Simulation summary

Formula, Space group, Case, Method, Remark, Result
LiNbO3, R3c, "LiNbO3-type structure, in uniaxial strain normal to (0001), lateral lattice held", r²SCAN, -, volume change (at 1.2% tensile strain) 1.2 %; volume change (at 3% tensile strain) 3.0 %; volume change (at 6% tensile strain) 6.0 %; volume change (at 9% tensile strain) 9.0 %
non-crystalline Ga-Zn oxide of metal composition Ga:Zn = 1:1, -, "O atom (bonded to 3 Ga and 1 Zn at 1.96 to 2.09 Å), melt-quench model no. 2, without defects", r²SCAN, such values missed their lab check; a learned potential made the glass, quadrupole coupling C_Q of ¹⁷O 2.19 MHz; field-gradient asymmetry η 0.39
"bond-breaking step HCOOH* → CHOH* + O* on bromine-precovered molybdenum (110), 5.3 Br nm⁻²", -, in-plane cell area 1.12 nm², r2SCAN+rVV10//rev-vdW-DF2, "the same calculation in rev-vdW-DF2 missed its lab check on clean surfaces' barriers; the barrier may be too high, as the path starts above the reactants' lowest state; any barrier to entering the layer is left out", energy of the transition state relative to the gas-phase reactant -0.88 eV
amorphous SiO_x network with stoichiometry x = 1.5 (represented by Si44O66), -, "reaction Si-O + HF → Si-F + H-O of one molecule with one Si-O bond, at one 1.65 Å bond picked for a low product, with the attacked Si bonded to 2 O and 2 Si, and the leaving O to 2 Si at an angle of 153° to the bond", r2SCAN+rVV10, "barely checked against measurements; the glass is a bond-switching model; probably about 0.2 eV too low, to judge by coupled cluster on molecules", transition-state energy (relative to the free gas and the empty glass) 0.46 eV; activation barrier (from the molecule's lowest state beside the bond) 0.89 eV
substitutional Al at the Si site 0.4 Å below the Sc-terminated ScSi(010) surface, -, axes c < a < b, BEEF-vdW on rescaled rev-vdW-DF2 geometries, "the same calculation in rev-vdW-DF2 missed its lab check on pure metals; run without spin, though it may be magnetic", "substitution energy (Al taken from solid Al, Si returned to solid Si) 0.64 eV"
ZB indium phosphide, -, "P-site S, charge +1, atom: P with 4 In at 2.54 to 2.58 Å, 4.2 Å from the defect", HSE06 ΔSCF on r2SCAN geometries, "such values missed their lab check, which had only other elements; one k-point can split like atoms by about 0.3 eV", core-level P 2p binding-energy shift (relative to the perfect crystal) 0.29 eV
fluorinated m-ZrO2(-111) with 18.0 F/nm², -, "reaction Zr* + 4 F* + 4 Hacac(g) → Zr vacancy + Zr(acac)4(g) + 4 HF(g) at a top Zr atom (originally bonded to already come out onto the surface, 6.4 Å from its site, and has 6 F), for a reconstructed variant of the surface, lateral cell area 1.33 nm²", RPBE//r2SCAN+rVV10, "r2SCAN+rVV10 missed its lab check on which materials etch; the surface has many rebuilt forms, and lower ones may exist; the surface is metastable, as it has a lower form", overall reaction energy per atom removed 2.88 eV
decomposition of chemisorbed or physisorbed Ti(CH3)Cl to surface-bound Ti(CH3) and Cl on N/Ti-terminated TiN(100), -, -, harmonic transition-state theory on rev-vdW-DF2, this method missed its lab check on barriers, "log10 of the forward rate constant in s⁻¹ (200 °C) -3.7; log10 of the forward rate constant in s⁻¹ (300 °C) -0.8; log10 of the forward rate constant in s⁻¹ (400 °C) 1.2; log10 of the backward rate constant in s⁻¹ (300 °C, per site at unit coverages) 12.4"